compound  functional  result
Cr³⁺ in K₂NaAlF₆ at P = 7 GPa  Ours   and PySCF (cRPA)  ²E energy above the ground state 1.546 eV; Stokes shift of the ⁴T_2 state 0.254 eV; luminescence energy 1.546 eV
Cr³⁺:Cs₂NaScCl₆  Ours   and PySCF (cRPA)  ²E energy above the ground state 1.248 eV; ⁴A_2g → ⁴T_2g absorption peak 1.028 eV; luminescence energy 0.852 eV
Cr³⁺:Rb₂NaGaF₆  Ours   and PySCF (periodic CASCI)  ²E energy above the ground state 1.954 eV; ⁴A_2g → ⁴T_2g absorption peak 1.824 eV; luminescence energy 1.412 eV
Cr³⁺ in Cs₂KInF₆ at P = 4.5 GPa  embedded-cluster CASCI(3,5) on r2SCAN orbitals  ²E energy above the ground state 1.970 eV; Stokes shift of the ⁴T_2 state 0.346 eV; luminescence energy 1.406 eV
Cr³⁺ in Rb₂KAlF₆ at P = 7 GPa  embedded-cluster CASCI(3,5) on r2SCAN orbitals  ²E energy above the ground state 1.983 eV; luminescence energy 1.693 eV
Cr³⁺ in Rb₂NaAlF₆ at P = 4 GPa  Ours   and PySCF (periodic CASCI)  ²E energy above the ground state 1.947 eV; ⁴A_2g → ⁴T_2g absorption peak 1.951 eV; Stokes shift of the ⁴T_2 state 0.369 eV; luminescence energy 1.582 eV
Mo³⁺:Cs₂NaInCl₆  Ours   and PySCF (periodic CASCI)  ²E energy above the ground state 1.184 eV; ⁴A_2g → ⁴T_2g absorption peak 2.550 eV; Stokes shift of the ⁴T_2 state 0.617 eV; luminescence energy 1.184 eV
Rb₂SiF₆ doped with tetravalent manganese and held at 8 GPa  Ours   and PySCF (periodic CASCI)  ²E energy above the ground state 1.791 eV; Stokes shift of the ⁴T_2 state 0.400 eV; luminescence energy 1.791 eV
Mo³⁺ in Cs₂NaInBr₆ at P = 8 GPa  Ours   and PySCF (periodic CASCI)  ²E energy above the ground state 1.069 eV; ⁴A_2g → ⁴T_2g absorption peak 2.686 eV; Stokes shift of the ⁴T_2 state 0.410 eV; luminescence energy 1.069 eV
Cr³⁺:Cs₂LiInF₆  VASP and PySCF (embedded CASSCF)  ²E energy above the ground state 2.442 eV; Stokes shift of the ⁴T_2 state 0.367 eV; luminescence energy 1.354 eV
K2SiF6:Mn⁴⁺ at 8 GPa  VASP and PySCF (embedded CASSCF)  ²E energy above the ground state 2.635 eV; Stokes shift of the ⁴T_2 state 0.354 eV; luminescence energy 2.408 eV
K₂GeF₆ doped with tetravalent manganese and held at 8 GPa  embedded-cluster CASCI(3,5) on r2SCAN orbitals  ²E energy above the ground state 1.797 eV; Stokes shift of the ⁴T_2 state 0.369 eV; luminescence energy 1.797 eV
Rb2KGaF6:Cr³⁺ at 2 GPa  embedded-cluster CASCI(3,5) on r2SCAN orbitals  ²E energy above the ground state 1.982 eV; ⁴A_2g → ⁴T_2g absorption peak 1.794 eV; luminescence energy 1.466 eV
K2NaGaF6:Cr³⁺  Ours   and PySCF (periodic CASCI)  ²E energy above the ground state 1.959 eV; ⁴A_2g → ⁴T_2g absorption peak 1.853 eV; luminescence energy 1.467 eV
Rb2LiGaF6:Cr³⁺ at 5 GPa  VASP and PySCF (embedded CASSCF)  ²E energy above the ground state 2.440 eV; ⁴A_2g → ⁴T_2g absorption peak 1.824 eV; Stokes shift of the ⁴T_2 state 0.330 eV; luminescence energy 1.494 eV
Cr³⁺ in Cs₂LiScF₆ at P = 8 GPa  embedded-cluster CASCI(3,5) on r2SCAN orbitals  ²E energy above the ground state 1.940 eV; Stokes shift of the ⁴T_2 state 0.356 eV; luminescence energy 1.460 eV